| Compound | Symmetry | System | Functional | Volume per atom [Å3/atom] |
|---|---|---|---|---|
| YCu2Ga2 | I4/mmm | - | DFT (PBEsol) | 16.5 |
| LiAgPb2I6 | R3 | at 4 GPa | PET-OMat-S (machine-learned potential) | 33.4 |
| Ta3Ag2 | Fmmm | - | r²SCAN+SOC | 17.5 |
| Mg2Hf2AsP3 | Pm | at 1.5 GPa | MACE-MPA-0 (machine-learned potential) | 18.8 |
| Pb4HgSe3Te2 | R3m | - | r2SCAN meta-GGA | 30.2 |
| ordered InP0.6As0.4 | Imm2 | - | r2SCAN meta-GGA | 26.8 |
| MoCo2 | Cmcm | - | r²SCAN+rVV10 | 11.7 |
| Sc3AlO | Pm-3m | - | DFT (PBEsol) | 16.3 |
| Si7C | Pmm2 | -2.4% uniaxial strain along [100] | WC | 16.9 |
| Mg3Co2Ga | P4/mmm | - | DFT (PBEsol) | 14.9 |
| TiSTe | P-3m1 | -3% biaxial strain in the (0001) plane | DFT-LDA | 19.9 |
| LaTlSeTe | R3m | - | optB88-vdW | 35.1 |